DFT results

With mBEEF, we obtain for InY2Ge (Amm2, #38) (remark: doubtful: it includes the strain energy of another functional's geometry) a formation energy of -0.78 eV per atom.
With r2SCAN meta-GGA, we obtain for Y3PSe2 (P-3m1, #164) a formation energy of -2.05 eV per atom.
With PET-OMAD-S (machine-learned potential), we obtain for Cu2Ca2SiGe (P-6m2, #187) a formation energy of -0.43 eV per atom.
With HSE06 hybrid DFT, we obtain for SnIn3La2 (Cm, #8) a formation energy of -0.68 eV per atom.
Calculations on BeNaAs (P63/mmc, #194) with r2SCAN+D3(BJ) yield a formation energy of -0.53 eV per atom.
Calculations on NiRhLaCa (Amm2, #38) with r2SCAN meta-GGA yield a formation energy of -0.40 eV per atom.
Calculations on Al7NAs6 (R3m) with DFT (PBEsol) yield a formation energy of -0.39 eV per atom.
Calculations on ZnLiCsSe2 (I-4m2, #119) with DFT (PBEsol) yield a formation energy of -1.09 eV per atom.
Calculations on Cs2LiInI4 (P2/m) with DFT (PBEsol) yield a formation energy of -1.28 eV per atom.
Calculations on Au4Hf (I4/m, #87) with AM05 (remark: doubtful: it includes the strain energy of another functional's geometry) yield a formation energy of -0.44 eV per atom.
With r2SCAN meta-GGA, we obtain for ScTiFe4 (F-43m) (remark: doubtful) a formation energy of -0.22 eV per atom.
With vdW-DF2, we obtain for Sn2HfO4 (P42/mbc) (remark: doubtful: it includes the strain energy of another functional's geometry) a formation energy of -2.51 eV per atom.